Simulation summary

At the r2SCAN level, InAl2N3 (space group P3m1) (uniaxial [0001] strain of +1%) shows a lowest zone-center optical phonon frequency (negative if imaginary) of 112.3 cm-1, a κ_l,avg (300 K) of 81.39 W/(m·K), a κ_L perpendicular to c at 300 K of 100.1 W/(m·K), a c-axis lattice thermal conductivity at 300 K of 43.97 W/(m·K) and an isotropic average of the lattice thermal conductivity tensor at 300 K in the absence of isotopic disorder of 81.89 W/(m·K).
At the PET-MAD-S 1.6 (machine-learned potential) level, HfO2 (space group P42/nmc) (+5.4% shear strain between [001] and [110]) shows a lowest zone-center optical phonon frequency (negative if imaginary) of 76.14 cm-1.